Simulation summary

[DFT (r2SCAN)] non-crystalline In-Ga oxide of metal composition In:Ga = 1:5, Ga atom (bonded to 4 O; to 5 O without the defect; 2.13 Å from the defect) at an O vacancy holding two H (charge +2; as one H on metal and a hydroxyl; the missing O was bonded to 3 Ga; nearest metals Ga at 1.8 Å, Ga at 2.1 Å, Ga at 2.1 Å, Ga at 3.1 Å and Ga at 3.6 Å) (remark: such values missed their lab check; a learned potential made the glass): quadrupole interaction constant C_Q of the ⁷¹Ga nucleus = 37.9 MHz, electric-field-gradient (EFG) asymmetry η = 0.13
[r2SCAN with HSE06 band edges] MgZn7Se8 (magnesium zinc selenide) (F-43m), substitutional Li on the Zn site (Li_Zn), chemically ordered alloy, 4b site, 4 Se neighbors, mean bond length 2.47 Å (remark: this method missed its lab check): highest stable defect charge state = 0.00 e, lowest stable charge state = -1 e
[DFT (r2SCAN)] Ga3AlP4 (P-43m), Ba on Al's site, an ordered alloy (remark: the spin is unsure): N_unpaired (q = 0) = 1, N_unpaired (q = -1) = 0.0, local magnetic moment on the Ba atom in charge state 0, within its PAW sphere = 0.04 Bohr magnetons
[DFT (r2SCAN)] Mn substituting for Si at the B20 CoSi(001)/Ti-terminated TiN(111) coincidence interface, on the most open Si position, 1 solute per 1.15 nm², 6:15 surface-cell ratio, 0° in-plane rotation, TiN under 1.5% and -2.4% strain (remark: not checked against measurements; an idealized interface, with no sites tried inside the TiN; r2SCAN probably overstates its magnetism; the host has moments that may be an artifact; the interface was relaxed in a higher electronic state): bulk-to-segregation-site energy difference for the solute, substitutional in bulk CoSi as reference (negative = exothermic segregation) = -0.80 eV
[r2SCAN+rVV10//rev-vdW-DF2] the reaction Si2H6* → SiH3SiH2* + H* on Ni/Si-terminated NiSi(111) precovered with 1.9 dmap per nm², 1.54 nm² cell, dmap: 1-dimethylamino-2-propoxide (remark: not checked against measurements; an adsorbed state may be short-lived; the layer rearranges into a lower form than its reference; the layer has a lower arrangement that the search missed): energy change of the surface reaction, each species adsorbed on its own = -1.15 eV
[DFT (r2SCAN)] Bi on W's site in amorphous W39Si23N38, mean over sites (remark: not checked against measurements; a learned potential made the glass; some hops end in hardly any well; sites were chosen for an easy hop of the host's atom): migration barrier into a neighboring W vacancy = 1.45 eV
[r2SCAN on HSE06 geometries] gallium nitride, substitutional Ir on the Ga site (Ir_Ga), charge -1, spin 3/2, about C3v symmetry, nucleus: Ga with 4 N at 1.95 Å, 5.25 Å from the atom with the most spin (remark: the isotropic part lacks core polarization; in a test radical the isotropic part was over 25% off the all-electron value): ⁶⁹Ga isotropic hyperfine coupling = 8.48 MHz, Ga-69 dipolar hyperfine constant A_dip (A∥ = A_iso + 2A_dip) = 0.48 MHz
[HSE06 on r2SCAN geometries] non-crystalline In-Ga oxide of metal composition In:Ga = 2:1, O atom (neighbours In at 2.06 Å (which has 6 O), In at 2.18 Å (6 O), In at 2.24 Å (6 O), In at 2.48 Å (5 O); 2.58 Å from the defect) at an O vacancy holding one H (charge +1; as H on metal; the missing O was bonded to 2 In and 1 Ga; nearest metals Ga at 1.9 Å, In at 2.1 Å, In at 2.7 Å, In at 3.3 Å and In at 3.5 Å) (remark: such values missed their lab check; a learned potential made the glass): ¹⁷O quadrupole coupling C_Q (eQV_zz/h) = -3.41 MHz, electric-field-gradient (EFG) asymmetry η = 0.49
[B3LYP-D4/C-PCM with no outer waters] [In(C3H4N2)3(H2O)3]³⁺ dissolved in water, octahedral, singlet, ligand bound by 3 ring N, protonated at ring N ×3; ligand, in any protonation state: imidazole: harmonic wavenumber of the highest-frequency mode = 3806 1/cm
[DFT (r2SCAN)] La-doped antipolar orthorhombic Pbca Hf0.5Zr0.5O2 with 12.5% La on the cation sites and 3.12% charge-compensating O vacancies on the O sites, epitaxially strained to the (111) plane of the polar phase at 0% biaxial strain, in its own lowest-energy orientation, single Hf14Zr14La4O62 SQS (remark: not checked against measurements): calculated energy band gap (counting any defect levels) = 4.24 eV
[TASK] near-interface H interstitial in Al2O3/Ge(001), 0.7 Å into the amorphous Al2O3 from interface 1, the upper (001) face of Ge against Al2O3, bonded to 1 O at charge +1, bonded to 1 O at charge -1 (remark: one site in one model; includes a wider rearrangement of the stack; the H stays a proton, with its electrons on the stack's own atoms; its depth differs with its charge; the same calculation in HSE06 missed its lab check): (+1/-1) charge transition level above the Ge VBM = 0.47 eV
[DD-PBE0 on HSE06 geometries] tetragonal rutile tin dioxide, substitutional Mn on the Sn site (Mn_Sn), charge +1, spin 2, about C2v symmetry, nucleus: Mn with 6 O at 1.85 to 2.05 Å, part of the defect and with the most spin (remark: not checked against measurements): ⁵⁵Mn quadrupole coupling constant C_Q = 15.0 MHz